Simulation summary

HISS + transition-state theory with a kT/h prefactor gives a near-interface Si dangling bond backed by three Si, SiO2 on Si(001) (0.7 Å into the Si from interface 2, total charge +1, reaction: Si-H + H in a bond of the channel → bare Si + H2) (remark: one path at one site in one model; an end point may not be fully relaxed; the reactants have a lower arrangement; the same calculation in HSE06 missed its lab check) an order of magnitude, log10(k/s⁻¹), of the forward rate with zero-point vibrational energy correction at 125 °C of 3.7 and an order of magnitude, log10(k/s⁻¹), of the forward rate with zero-point vibrational energy correction at 400 °C of 7.7.
ωB97M-V//ωB97X-D3(BJ) gives the gas-phase dissociation Ir(OMe) → Ir + OCH3 (remark: not checked against measurements) a dissociation energy at 0 K of 2.79 eV.
DFT (PBEsol) gives ScAlGe (space group No. 63) (geometry optimized at the r²SCAN level, axis convention a < c < b) a G/A (ballistic) across (001) of 0.333 ×10¹⁵ S/m², a G/A (ballistic) across (100) of 0.473 ×10¹⁵ S/m², a G/A (ballistic) across (010) of 0.326 ×10¹⁵ S/m², a G/A (ballistic) across (110) of 0.457 ×10¹⁵ S/m², a G/A (ballistic) across (101) of 0.428 ×10¹⁵ S/m² and a G/A (ballistic) across (011) of 0.341 ×10¹⁵ S/m².
LAK on r²SCAN geometries predicts that an O atom (bonded to 1 Ga and 3 Zn at 1.89 to 2.00 Å) in amorphous form of InGaZnO4 (quenched structure 6, no defects) (remark: such values missed their lab check; a learned potential made the glass; the sign means little, as η is near 1) has a nuclear quadrupole coupling constant C_Q of ¹⁷O of 1.87 MHz.
ωB97X-D3(BJ) gives gaseous MnOCl (name: chlorooxomanganese) an interatomic distance d(Mn-O) of 1.777 angstrom, an interatomic distance d(Mn-Cl) of 2.186 angstrom and a bond angle ∠(Cl–Mn–O) of 180 °.
harmonic transition-state theory on rev-vdW-DF2 gives the reaction Rh(acac)* → Rh* + acac* on Rh(211) (acac: acetylacetonate) (remark: this method missed its lab check on barriers) a log10 of the forward rate constant in s⁻¹ at 200 °C of 7.6, a log10 of the forward rate constant in s⁻¹ at 300 °C of 8.5, a log10 of the forward rate constant in s⁻¹ at 400 °C of 9.2 and a lg(k_rev/s⁻¹) at 300 °C, site-normalised, unit coverages of 8.3.
binary-encounter-Bethe (BEB) theory on Hartree-Fock orbitals with an ωB97M-V threshold predicts that gaseous GaMe2(AsH3) (name: (arsine)dimethylgallium) (remark: not checked against measurements) has an electron-impact TICS at 50 eV of 14.4 Å², an electron-impact TICS at 70 eV of 14.7 Å², an electron-impact TICS at 100 eV of 14.0 Å², an electron-impact TICS at 200 eV of 10.8 Å², an electron-impact TICS at 500 eV of 6.33 Å² and an electron-impact TICS at 1000 eV of 3.88 Å².
r²SCAN+rVV10 predicts that a surface Ru atom (bonded to 4 H and 9 Ru; 0.1 Å above the adsorbate-free surface's top heavy atom) beside adsorbed atomic H on Ru(0001), with a full layer of H in fcc hollows (coverage 0.99 per nm²) has a min. Ru-H bond distance of 1.59 angstrom, a length of the longest ruthenium–hydrogen bond of 1.80 angstrom, a lower end of the Ru–Ru bond-length range of 2.72 angstrom and a maximum bond distance r_max(Ru–Ru) of 2.74 angstrom.
rev-vdW-DF2 gives an adlayer of CH3CH(CH3)O on Si-terminated TiSi(210) (axes b < c < a) (0.97 nm² cell) (remark: the surface itself rearranges) a φ (coverage 6.2 nm⁻²) of 3.09 eV and a Δq_Bader per adsorbate (mean, negative for electron gain) at 6.2 nm⁻² of -0.67 e.
HSE06-D3(BJ)//r²SCAN+rVV10 gives tetrakis(tert-butoxo)hafnium adsorbed on a full inhibitor layer of butanal (bound by butanal → C4H8O*; 0.9 per nm²) on a-Si3N4 with an areal density of 4.3 per nm² for NH2 and 4.3 per nm² for NH (A = 1.16 nm² per cell) (remark: not checked against measurements; crowded by its periodic images; one patch of a glass that a learned potential made; the slab has a lower form) an adsorption energy of the intact molecule, negative when bound of -1.52 eV.
r2SCAN meta-GGA predicts that N on O's site in amorphous In-Ga oxide (In:Ga = 3:1) (charge +1, as N bonded to an O, with O bonded to In at 2.22 Å, In at 2.32 Å, and N bonded to Ga at 1.88 Å, In at 2.14 Å, In at 2.31 Å) (remark: a learned potential made the glass) has an interatomic distance of the O–N bond of 1.493 angstrom, a maximum harmonic wavenumber ν̃_max of the defect atoms, host held fixed of 817 cm-1, a Bader charge of that O of -0.86 e and a Bader charge of that N of -0.89 e.
r²SCAN with semicore states predicts that a Ga atom (bonded to 5 O at 1.87 to 2.03 Å) in amorphous In-Ga-Zn-O (In:Ga:Zn = 1:2:1) (quenched structure 1, no defects) (remark: such values missed their lab check; a learned potential made the glass) has a C_Q (e²qQ/h) of ⁷¹Ga of 8.9 MHz.
transition-state theory on r²SCAN+rVV10 gives bis(tert-butylimido)bis(dimethylamido)molybdenum adsorbed on a full inhibitor layer of 3-hexyne (bound by hexyne → C6H9* + ½ H2; 3.3 per nm²), less one molecule per cell, on bare Mo(110) (1.54 nm² cell) (remark: not checked against measurements; with estimated vibrations) a kB T² d ln k_des/dT for molecular desorption at 250 °C of 0.83 eV, a base-10 logarithm of the Arrhenius A factor for non-dissociative desorption in s⁻¹ at 250 °C of 19.7, a log10 of the rate coefficient for molecular desorption in s⁻¹ at 150 °C of 9.8, a log10 of the rate coefficient for molecular desorption in s⁻¹ at 250 °C of 11.7 and a log10 of the rate coefficient for molecular desorption in s⁻¹ at 350 °C of 13.0.
r²SCAN+rVV10//rev-vdW-DF2 gives surface-bound Al(CH3)F2 on aluminum-terminated RuAl(100) (remark: the same calculation in rev-vdW-DF2 missed its lab check on binding energies) a harmonic-oscillator adsorption free energy at 10 Pa, 200 °C of -1.35 eV, a harmonic-oscillator adsorption free energy at 10 Pa, 300 °C of -1.07 eV and a harmonic-oscillator adsorption free energy at 10 Pa, 400 °C of -0.79 eV.
HSE06 hybrid DFT predicts that Ta on a lattice site in Ge (germanium) (charge-state-specific ground-state geometry) has a variation in defect formation energy with Fermi level at the top of the valence band, charge state -1, isotropic volume change of -1.5% of 70 meV, a variation in defect formation energy with Fermi level at the top of the valence band, charge state -1, isotropic volume change of +1.5% of -68 meV, an E_f(ε) − E_f(0) for charge state q = -1 with EF at the VBM, biaxial strain ε = -2% in the (001) plane, most favorable orientation of -2 meV, an E_f(ε) − E_f(0) for charge state q = -1 with EF at the VBM, biaxial strain ε = +2% in the (001) plane, most favorable orientation of -311 meV, a formation energy at -1% strain under [110] uniaxial stress relative to the unstrained crystal, charge state -1, energetically most favourable orientation, Fermi level at the valence band maximum of -42 meV and a formation energy at +1% strain under [110] uniaxial stress relative to the unstrained crystal, charge state -1, energetically most favourable orientation, Fermi level at the valence band maximum of -75 meV.
HSE06-D3(BJ)//r²SCAN+rVV10 gives the reaction Al* + 3 F* + 2 CH4(g) → Al vacancy + AlF(CH3)2(g) + 2 HF(g) at a top Al atom (originally bonded to 5 F) on α-AlF3(11-20) (1.39 nm² cell) (remark: r2SCAN+rVV10 missed its lab check on which materials etch) an overall energy of reaction per atom etched of 7.44 eV.
harmonic transition-state theory on optB88-vdW//rev-vdW-DF2 predicts that CH3CHC* ⟶ CH2CHC* + H* at the Ni-terminated (100) facet of δ-phase Ni2Si (lattice constants b < a < c) (remark: the same calculation in rev-vdW-DF2 missed its lab check on barriers) has a log10 of the forward rate constant in s⁻¹ at 200 °C of 2.6, a log10 of the forward rate constant in s⁻¹ at 300 °C of 4.3, a log10 of the forward rate constant in s⁻¹ at 400 °C of 5.5 and a lg(k_rev/s⁻¹) at 300 °C, site-normalised, unit coverages of 6.8.
HSE06 ΔSCF on r²SCAN geometries gives an O atom (neighbours Ga at 1.85 Å (which has 4 O), Ga at 1.96 Å (5 O), In at 2.09 Å (6 O)) in amorphous In-Ga-Zn-O (In:Ga:Zn = 2:2:1) (quenched structure 6, no defects) (remark: not checked against measurements; a learned potential made the glass) an O 1s core-level binding energy shift relative to the O average in the defect-free film of -0.05 eV.
r²SCAN with HSE06 band edges gives P on the Ga site in GaAs (gallium arsenide) a zero-phonon transition energy for electron capture by the q = +2 defect of 0.81 eV.
ωB97M-V/SMD//B3LYP-D4 with no outer waters gives the aqueous-phase transformation of the distorted octahedral complex [NbOF(OH)2(H2O)2] into the trigonal bipyramidal complex [NbOF(OH)2(H2O)] (both singlets) (stoichiometry completed with H₂O(l)) (remark: not checked against measurements) a standard-state Gibbs free energy change (25 °C) of 16.0 kJ/mol.
HSE06+rVV10 on r²SCAN+rVV10 geometries gives one Ru atom on free-standing monolayer 1H-WSe2 with O in place of one Se of the upper face (remark: not checked against measurements; a trap on the path costs more to leave; assumes that the spin changes freely) a through-layer migration barrier for an atom landing on the upper face, relative to its landing site of 1.40 eV and a ΔE‡ for upward passage through the sheet, relative to the landing site on the lower face of 1.51 eV.
ωB97M-V//ωB97X-D3(BJ) gives InCl2⁻ formation through loss of neutral NC4H8 in DEA to gaseous InCl2(NC4H8) (ligand: pyrrolidino) (remark: not checked against measurements) a thermochemical reaction threshold ΔE(0 K) of -0.99 eV.
DFT (PBEsol) gives the Al-terminated θ-CuAl2(110) / Si-terminated fluorite NiSi2(111) junction (stacking from bottom to top, 4:7 coincidence cell, strain ≤ 2.5%, close-packed rows rotated by 9° from one crystal to the next) (remark: the same calculation in r2SCAN missed its lab check; an idealized interface; a lower structure may exist) a work of adhesion Wad of the CuAl2 (lower)/NiSi2 (upper) interface of 1.83 J/m2.
HSE06-D3(BJ)//r²SCAN+rVV10 predicts that triethylaluminium adsorbed on methylated amorphous SiO2 with 2.8 × 10¹⁴ Si-CH3/cm² and 1.4 × 10¹⁴ OH/cm² (SiOCH model) (A = 1.45 nm² per cell) (remark: not checked against measurements; one patch of a glass that a learned potential made; the slab may have a lower form) has an adsorption energy of the intact molecule, negative when bound of -1.16 eV.
optB88-vdW//rev-vdW-DF2 predicts that WF2 adsorbed on W(110) (remark: the same calculation in rev-vdW-DF2 missed its lab check) has an energy of formation from W(s), HF(g) and H2(g) of -2.16 eV.
r2SCAN meta-GGA gives the Zn-N pair (Zn on Cu's site and interstitial N) in Cu (space group Fm-3m) (108-site supercell, 4.02 Å apart, sharing 1 host neighbour, N beside 6 Cu) an excess relaxation volume of the pair over the two separated defects combined of -0.2 Å^3, a largest displacement among the host lattice atoms of 0.13 angstrom, a Zn Bader charge of 0.28 e, a nearest Zn–Cu separation of 2.48 angstrom, a displacement of Zn from the ideal lattice site of 0.03 angstrom and a N Bader charge of -1.21 e.
r²SCAN+rVV10 predicts that the reaction Si-H* + SiH2(NEt2)2 → Si-SiH2(NEt2)* + HNEt2 (ligand exchange on a hydrogen-ended surface) on dimerized Si(100)-(2×1), θ(H) = 1 ML, one H on every dimer atom (A = 1.18 nm² per surface cell) (remark: not checked against measurements; a higher saddle may lie on the way; a lower path may exist; crowded by its periodic images; the by-product is still bonded; the saddle covers only part of the step; the saddle may be that of another motion) has an energy barrier of the reverse surface reaction, from adsorbed products of 0.26 eV.
binary-encounter-Bethe (BEB) theory on Hartree-Fock orbitals with an ωB97M-V threshold predicts that gaseous CHCl=CHCl (name: (Z)-1,2-dichloroethylene) (remark: not checked against measurements) has an electron-impact TICS at 10 eV of 0.0497 Å², an electron-impact TICS at 12 eV of 0.359 Å², an electron-impact TICS at 15 eV of 1.33 Å², an electron-impact TICS at 20 eV of 3.63 Å², an electron-impact TICS at 30 eV of 6.97 Å² and an electron-impact TICS at 50 eV of 9.77 Å².
HSE06 hybrid DFT predicts that (W_Ga + F) near the a-SiO2/a-InGaZnO4 interface (model 2) (depth in a-InGaZnO4 = 4.0 Å, relative to interface 1) (remark: one site in one model; includes a wider rearrangement of the stack; an unsure charge correction; not checked against measurements) has a F binding energy with EF at the valence band edge of a-InGaZnO4 (free-atom reference, positive = bound) of 1.70 eV, a binding energy of F relative to a free F atom (positive if bound), Fermi level at midgap of amorphous InGaZnO4 of 3.01 eV and a binding energy of F relative to a free F atom (positive if bound), Fermi level at the CBM of amorphous InGaZnO4 of 4.32 eV.
PBE0-D3(BJ) on r²SCAN+rVV10 geometries predicts that the reaction Si-CH3 + HF → Si-F + CH4 of one molecule with one Si-CH3 bond in amorphous carbon-doped silicon oxide (SiCOH) with a methyl/Si molar ratio of two thirds (represented by Si27C18O45H54) (one bond chosen as representative, 1.83 Å long, coordination 3 O + 1 C at the attacked Si and 3 H + 1 Si at the leaving C, angles to the bond at that C 108°, 111°, 113°) (remark: the same calculation in r2SCAN+rVV10 missed its lab check on reaction energies; the glass is a bond-switching model) has an energy change on reaction (starting from the free gas and the empty glass, by-product lost to the gas phase, negative if energetically favoured) of -1.45 eV.
r²SCAN ΔSCF on r²SCAN+rVV10 geometries gives a B atom (in BCl2; bonded to 2 Cl, and to 2 O of the surface) of reacted BCl3 (split into BCl2 (on Hf and O) and Cl (on Hf)) on bare m-HfO2(001) surface (adsorbed at a surface density of 0.95 × 10¹⁴ per cm²) (remark: not checked against measurements; the surface is metastable, as it has a lower form; other products may be lower) a B 1s chemical shift referenced to the boron atom bonded to 3 Cl in the free BCl3 molecule of -1.57 eV, a B 1s binding-energy shift excluding final-state relaxation, relative to B coordinated to 3 Cl in gaseous BCl3 of -0.37 eV and a final-state effect on the B 1s core-electron binding energy shift from B bonded to 3 Cl in gaseous BCl3 of -1.20 eV.
r²SCAN+rVV10 gives a 4-atom Ir cluster on bare TiN(100) (lowest flat-lying form) a shortest Ir-Ir distance in the cluster of 2.57 angstrom, a nearest-neighbor distance to a surface N atom of 1.93 angstrom, a qB(cluster) of -1.68 e, a ms of the cluster (Hirshfeld, net) of 0.4 Bohr magnetons and an adhesion energy of the cluster to the support, without cluster relaxation energy (positive = attractive) of 13.21 eV.